HfLiKN2 (Pmm2), neutral Va(Li), relative to the pure elements, supercell of 30 atoms by GGA-PBE => formation enthalpy 2.66 eV
Mg2CdZnO4 (P3m1), neutral Mg vacancy (site 2 of 2), 32-atom cell, from the pure elements by PET-OMat-S (machine-learned potential) => formation enthalpy 8.12 eV
Ag4KCsCl4IBr (Pm), neutral O(i), simulation box of 24 atoms by PBE+D3 => computed maximum gap around the Fermi energy 1.485 eV, computed HOMO-LUMO energy gap ΔEHL 1.485 eV
IrCo2Ni (Pmmm), (110) surface, 6.3 Å film by CHGNet 0.3.0 (machine-learned potential) (remark: not the ground state) => surface formation energy 1.51 J/m2
MoP4 (molybdenum tetraphosphide) (C2/c), (001) facet, t_film = 10.8 Å by GGA-PBE => density of electronic states g(E) within roughly 0.2 eV on either side of the Fermi level 0.301 states/eV per atom
In2GaAlN4 (Pm), neutral Al vacancy, 32-atom cell by GGA-PBE => mean outward relaxation of the nearest neighbours around the defect 0.331 Å, largest atomic shift in the host crystal 0.401 Å
NbTaN2 (P-3m1), neutral Va(Ta), simulation box of 32 atoms by GGA-PBEsol => density of electronic states g(E) within roughly 0.4 eV on either side of the Fermi level 0.248 states/eV per atom
Al4As2PSb (Cm) by PET-OMat-S (machine-learned potential) => GH 37.01 GPa, aggregate Young's modulus Y (VRH) 93.16 GPa, max. Γ phonon freq. (computed cell) 402.3 cm^-1, mixing enthalpy with respect to Cm Al4As3Sb and Cm Al4P3Sb 5.716 meV atom⁻¹
theta-aluminum oxide, (100) facet, t_film = 17.4 Å by BLYP => computed minimum vertical band gap 4.652 eV [experimental value: bulk Al2O3 (α, R-3c): band gap 8.7 eV (single crystal)]
Ge2SbAuTe5 (P3m1), Br substituting for Te (next to 6 Ge), 1 in 20 by r²SCAN (remark: doubtful: it includes the strain energy of another functional's geometry) => ΔE_sub -0.98 eV
zinc-blende SiGe, Bi(Ge), 1 of 16 replaced by r²SCAN (remark: doubtful) => net spin magnetic moment per cell 0.333 μ_B, largest local spin magnetic moment μ_spin 0.011 μ_B
rutile SnO2 (P42/mnm), neutral Sn vacancy, under +2% of biaxial strain in the (001) plane, 24-atom cell by GGA-PBEsol => net spin magnetic moment per cell 3.982 μ_B, largest local spin magnetic moment μ_spin 0.532 μ_B
Al10MnTa (P312), neutral Va(Al) (site 2 of 5), simulation box of 36 atoms by GGA-PBEsol => density of electronic states g(E) within roughly 0.4 eV on either side of the Fermi level 0.406 states/eV per atom, net spin magnetic moment per cell 0.001 μ_B, largest local spin magnetic moment μ_spin 0.000 μ_B
In2AlPAs2 (Cm), (010) surface, 6.3 Å film by PBEsol+D3(BJ) (remark: doubtful: it includes the strain energy of another functional's geometry) => surface formation energy 0.97 J/m2
Ti3N2O3 (Cmcm), neutral Li(i), relative to the pure elements, supercell of 48 atoms by GGA-PBE (remark: doubtful: it includes the strain energy of another functional's geometry) => formation enthalpy -1.36 eV
Ge3N4, (0001) film, about 8 Å thick, with As for the outermost N by PBE0@PBE => computed minimum vertical band gap 2.766 eV
SnSi2CGe2 (P1), P(C) (3-fold site), 1 of 6 replaced by PET-OMat-S (machine-learned potential) => ΔE_sub -2.39 eV
Pt4YLaSi4 (Cmmm), neutral Si(Pt) (site 1 of 2), relative to the pure elements, supercell of 30 atoms by PET-OMat-S (machine-learned potential) => formation enthalpy 1.06 eV
Ba2AlTaO6 (Fm-3m), Hf substituting for Al, 1 in 4 by GGA-PBEsol (remark: doubtful) => net spin magnetic moment per cell 0.331 μ_B, largest local spin magnetic moment μ_spin 0.056 μ_B
Hf2ZrCN (R3m), (11-20) surface, 4.9 Å film by GGA-PBEsol => density of electronic states g(E) within roughly 0.2 eV on either side of the Fermi level 0.911 states/eV per atom
HgCd2S2Te (P3m1) by GGA-PBEsol (remark: without LO-TO splitting) => top zone-centre optical mode 282 cm^-1
HgNa2O2 (I4/mmm), (110) facet, t_film = 9.8 Å by PBE0@PBE => computed Eg 4.19 eV
Ta2NbSi6 (C222), neutral Nb-on-Ta antisite, 36-atom cell by r²SCAN+rVV10 => density of electronic states g(E) within roughly 0.4 eV on either side of the Fermi level 0.297 states/eV per atom
MoWS2Te2 (Cm) by DFT-LDA => reciprocal of the direction-averaged inverse hole effective mass 1.439 mₑ
In3SbS2Se4 (Cm), As(Se) (site 4 of 4), with 8.33% arsenic by PBE+D3(BJ) => lattice parameter a 6.863 Å, b-axis lattice constant 3.902 Å, unit cell dimension c 18.50 Å, average bond length at the dopant site (3 nearest neighbors) 2.723 Å, volumetric strain based on volume per atom -1.357 %
MoSeTe (P-3m1), sheet, 3 layers by rSCAN (remark: doubtful) => electron affinity χ 3.76 eV
VZrC2 (R-3m), (10-10) facet, t_film = 4.5 Å by GGA-PBE => work function 3.41 eV
MoSSe (Pm), sheet, 2 ML by PBE0@PBE (remark: doubtful) => VBM depth below vacuum 5.79 eV
LaLuO3 (lanthanum lutetium oxide) (P3m1), Sc(Lu), 1 of 6 replaced by SevenNet-0 (machine-learned potential) => ΔE_sub 0.54 eV
Ni2PtPdCo2Fe2 (R3m) by GGA-PBE => magnetization M 1.39 μB per atom
Al3PN2 (Cmc21), (110) facet, t_film = 10.1 Å by GGA-PBE => electron affinity χ 3.43 eV
GeSi2 (C2/m), neutral Va(Si) (next to 2 Ge and 2 Si), simulation box of 36 atoms by GGA-PBE => mean outward relaxation of the nearest neighbours around the defect -0.180 Å, largest atomic shift in the host crystal 0.220 Å